Simulation summary

| Formula | Space group | System | Functional | Remark | Result |
|---|---|---|---|---|---|
| GeSeTh | No. 139 | chlorine-on-selenium substitution, Cl doping level: 25% | DFT-PBEsol | - | density of states within about 0.4 eV of the Fermi level 0.311 states/eV per atom |
| platinum nickel silicide (Pt3NiSi4) | No. 6 | neutral platinum-site vacancy (site 3 of 3), 32 atoms/cell | DFT-PBE | - | density of states within about 0.4 eV of the Fermi level 0.274 states/eV per atom |
| C15b Laves phase Cu4MgSn | - | zinc-on-copper substitution, 1/16 substitution | DFT-PBEsol | - | density of states within about 0.4 eV of the Fermi level 0.129 states/eV per atom |
| thorium iridium silicide (ThIr2Si2) | No. 129 | neutral boron interstitial defect, 30 atoms/cell | DFT-r2SCAN | - | density of states within about 0.4 eV of the Fermi level 0.372 states/eV per atom |
| A15 IrMo3 | - | - | DFT-PBE | - | density of states within about 0.4 eV of the Fermi level 1.119 states/eV per atom |
| Nb2S3Te | No. 156 | - | PBE+D3(BJ) | doubtful | density of states within about 0.4 eV of the Fermi level 0.759 states/eV per atom |
| palladium aluminum germanide (Pd4Al3Ge) | No. 146 | silicon-on-germanium substitution, 1/4 substitution | DFT-PBE | - | density of states within about 0.4 eV of the Fermi level 0.219 states/eV per atom |
| calcium beryllium germanide (CaBe2Ge2) | No. 129 | neutral beryllium antisite on the germanium site (4-fold site), 30 atoms/cell | optB88-vdW | - | density of states within about 0.4 eV of the Fermi level 0.185 states/eV per atom |
| L10 NiPt | P4/mmm | Au substituting for Pt, 1 in 16 | DFT-PBEsol | - | density of states within about 0.4 eV of the Fermi level 1.443 states/eV per atom; spin polarisation near the Fermi level -37.43 %; net spin moment of the cell 15.66 μB; largest spin moment on one atom 0.676 μB |
| theta-Al2Cu | - | - | rVV10 | - | density of states within about 0.4 eV of the Fermi level 0.343 states/eV per atom |
| Ir3CoCu2Al6 | Amm2 | - | DFT-r2SCAN | - | density of states within about 0.4 eV of the Fermi level 0.329 states/eV per atom |
| Pt3NiAl4 intermetallic | No. 146 | biaxial ε∥ = -0.5% in (0001) ∥ {111}_cubic | DFT-r2SCAN | doubtful | density of states within about 0.4 eV of the Fermi level 0.177 states/eV per atom |